Calculations on AuTeI (P21/c) with GGA-PBE yield a density of 6.63 g/cm3, a formation energy with respect to competing phases of -36 meV per atom and an energy of cohesion of 2.40 eV/atom.

As measured, Ag2Te (P21/c) has a density of 8.5 g/cm³ (hessite) and a cohesive energy of 2.82 eV per atom (heats of formation). With r2SCAN+rVV10, we obtain for β-silver(I) telluride (P2₁/c, monoclinic) a density of 7.96 g/cm3 and an energy of cohesion of 3.02 eV/atom.

With r2SCAN+U, we obtain for monoclinic Na₂Ca₃V₂F₁₂ (C2/m, monoclinic) a density of 3.16 g/cm3.

Calculations on rhombohedral TlHgF₃ (R3m, rhombohedral) with r²SCAN yield a density of 8.31 g/cm3 and an energy of cohesion of 2.76 eV/atom.

Calculations on orthorhombic MgFeVO₄ (Imma, orthorhombic) with r2SCAN+U yield a density of 4.41 g/cm3.

With r²SCAN, we obtain for cubic Pb₂ZnF₆ (Fm-3m, cubic) a density of 8.09 g/cm3, a formation energy with respect to competing phases of 143 meV per atom and an energy of cohesion of 3.81 eV/atom.

With GGA-PBEsol, we obtain for triclinic Tl₂Ba₂W₃O₁₂ (P1, triclinic) a density of 6.01 g/cm3.

With r2SCAN+U, we obtain for tetragonal cobalt dioxide (CoO₂) (I-42d, tetragonal) a density of 2.63 g/cm3 and a formation energy with respect to competing phases of 382 meV per atom.

Calculations on cubic Ti₆AlSnH₂ (Fm-3m, cubic) with r²SCAN yield a density of 5.18 g/cm3, an energy of cohesion of 4.37 eV/atom and a total density of states (TDOS) at E_F of 0.964 per eV per atom.

Calculations on hexagonal Rb₂TaSbO₆ (P-6m2, hexagonal) with r²SCAN yield a density of 6.42 g/cm3, a formation energy with respect to competing phases of 72 meV per atom and an energy of cohesion of 5.13 eV/atom.

Calculations on rhombohedral BC₂N (R3m, rhombohedral) with r²SCAN yield a density of 3.48 g/cm3, a formation energy with respect to competing phases of 281 meV per atom and an energy of cohesion of 6.96 eV/atom.

With r2SCAN+rVV10, we obtain for monoclinic Na₂(HF)₄F₂·H₂O (C2, monoclinic) a density of 2.02 g/cm3, a formation energy with respect to competing phases of 44 meV per atom and an energy of cohesion of 3.56 eV/atom.